Calculations on the Li–Ti complex (LiMg–TiMg) in rock-salt MgO (charge 0, spin 1/2, about Cs symmetry, nucleus: Mg with 6 O at 2.07 to 2.13 Å, 2.96 Å from the atom with the most spin, mean of 2 alike) with r2SCAN on HSE06 geometries yield a quadrupole coupling eQVzz/h of ²⁵Mg of -1.29 MHz and a net spin on the atom (in its Voronoi cell) of 0.003 electrons. With DD-PBE0 on HSE06 geometries, we obtain for Mg on C's site next to Sn on C's site in C (Fd-3m) (charge -1, spin 1/2, about C1 symmetry, nucleus: Mg with 9 C at 1.82 to 2.07 Å and 1 Sn at 2.30 Å, part of the defect, 1.82 Å from the atom with the most spin) (remark: the sign means little, as η is near 1) a quadrupole coupling eQVzz/h of ²⁵Mg of -10.7 MHz. Calculations on the Hf–Mg complex (HfAl–MgAl) in wurtzite AlN (P6_3mc, No. 186) (charge +1, spin 1/2, about Cs symmetry, nucleus: Mg with 4 N at 1.99 to 2.18 Å, part of the defect, 2.18 Å from the atom with the most spin) with r2SCAN on HSE06 geometries yield a quadrupole coupling eQVzz/h of ²⁵Mg of 17.0 MHz and a net spin on the atom (in its Voronoi cell) of 0.024 electrons. With r2SCAN on HSE06 geometries, we obtain for the Mg–Y complex (MgAl–YAl) in α-Al2O3 (R-3c, No. 167) (charge 0, spin 1/2, about C1 symmetry, nucleus: Mg with 6 O at 1.90 to 2.30 Å, part of the defect, 2.3 Å from the atom with the most spin) a quadrupole coupling eQVzz/h of ²⁵Mg of 8.70 MHz and a net spin on the atom (in its Voronoi cell) of -0.001 electrons. With r2SCAN on HSE06 geometries, we obtain for the Mg–Mg complex (MgIn–MgIn) in c-In2O3 (charge -1, spin 1/2, on the In site with 6 O at a mean 2.18 Å and the In site with 6 O at a mean 2.19 Å, about C1 symmetry, nucleus: Mg with 6 O at 2.10 to 2.18 Å, part of the defect, 2.1 Å from the atom with the most spin) (remark: this charge is never the stable one; the sign means little, as η is near 1) a quadrupole coupling eQVzz/h of ²⁵Mg of 4.38 MHz.